DFT results

HSE gives Pt substituting for Cu in PdCu2In (P4/mmm) (1 in 16) a substitution energy of -0.9 eV.
GGA-PBEsol predicts that Mn_Si in MgSiO3 post-perovskite (1 in 6) has a substitution energy of 3.0 eV.
GGA-PBEsol gives Cl_F (next to 1 Ga) in MgAg2GaF7 weberite (1 in 28) a substitution energy of 1.3 eV.
GGA-PBEsol predicts that S substituting for O (6-fold site) in Ca2Ga2O5 (Ima2) (1 in 20) has a substitution energy of 3.8 eV.